{"formula": "orthorhombic V3WO8", "sg": "Immm, No. 71", "xc": "r2SCAN-L", "remark": "doubtful: it includes the strain energy of another functional's geometry", "ΔE_mix vs. P42/mnm VO2 and P42/mnm WO2 [meV per atom]": -70.05}